Computed values

With DFT-r2SCAN, we obtain for Ga5AsSb4 (I-4m2) a C13 of 40.01 GPa, a C33 of 90.79 GPa, a C44 of 43.91 GPa, a Poisson's ratio (Hill) of 0.241, an empirically estimated Vickers hardness of 5.417 GPa and a polycrystalline longitudinal sound velocity of 4.379 km s⁻¹.
Calculations on rhombohedral PbCaLi2Br6 (R3) with DFT-PBEsol yield a bulk modulus K of 22 GPa.
Calculations on tetragonal InGaAsBi (P-4m2) with DFT-r2SCAN yield a density of 6.450 g/cm3, an average nearest-neighbor distance ⟨dNN⟩ of 2.638 angstrom, a lattice parameter a of 4.382 angstrom, a unit cell dimension c of 12.56 angstrom and an average Bi-site bond length (4 nearest neighbors) of 2.786 angstrom.
Calculations on monoclinic Y2Si3N6 (C2/m) with SG4 yield a mh* (harmonic average over directions) of 1.063 m0.
With r2SCAN+SOC, we obtain for Zr2B (R3m) a D(E) averaged from about 0.2 eV below to about 0.2 eV above EF of 0.659 states/eV per atom.
With DFT-PBEsol, we obtain for tetragonal MgZn2Nb (P4/mmm) a bulk modulus K of 111 GPa.
Calculations on monoclinic Fr3HBrCl (C2/m) with DFT-HSE06 yield an electron band mass of 0.43 m0.
Calculations on tetragonal Sn2NiLaGe (I4mm) with DFT-PBEsol yield a lowest ω_opt(Γ) (< 0 if imaginary) of 83.73 cm⁻¹, a phonon-limited basal-plane resistivity at room temperature of 15.23 μΩ-cm, a ρph(300 K) along c of 51.53 μΩ-cm, a λep of 0.259 and an average distance an electron travels between collisions at room temperature of 11.58 nm.
With TASK, we obtain for NbPtGa (F-43m) (remark: doubtful) a mh* (harmonic average over directions) of 0.345 m0.
Calculations on tetragonal YLa2Ag (P4mm) with MACE-MPA-0 (machine-learned potential) yield a Hill shear modulus of 17.73 GPa, a modulus of elasticity (Hill average) of 45.40 GPa, a C11 of 62.52 GPa, a C12 of 25.16 GPa, a C13 of 26.84 GPa and a C33 of 37.51 GPa.
With DFT-HSE06, we obtain for SrPbLaTaO6 (Cm) an average Pb-site bond length (5 nearest neighbors) of 2.571 angstrom.
With DFT-PBEsol, we obtain for tetragonal platinum(II) sulfate (I-4) a static εr of 6.
With revTPSS, we obtain for trigonal ordered Si0.5Ge0.5 (P3m1) an average volume per atom of 21 Å^3/atom.
With PET-OMat-S (machine-learned potential), we obtain for tetragonal BiY2O2 (I4/mmm) a lowest ω_opt(Γ) (< 0 if imaginary) of 58.64 cm⁻¹.
Calculations on tetragonal NbCo2Si2 (I4/mmm) with DFT (LDA) yield an E_form of -0.7 eV atom⁻¹.
Calculations on monoclinic HgAg2GeTeS3 (Cm) with MACE-MPA-0 (machine-learned potential) yield a bulk modulus K of 38 GPa.